DFT results

[HSE06 hybrid DFT] Nb2O4BrF (space group Cm): calculated band gap = 2.8 eV
[r2SCAN meta-GGA] lithium scandium tetrafluoride (LiScF4) (space group I4/mcm): calculated density = 3.42 g/cm^3, formation energy with respect to competing phases = 35 meV/atom, atomisation energy per atom = 5.39 eV atom⁻¹
[GGA-PBEsol] ScOsIr6 (space group Fm-3m): formation energy per atom = -0.3 eV atom⁻¹
[r2SCAN+rVV10] GaTeF (space group Cmce): calculated band gap = 1.8 eV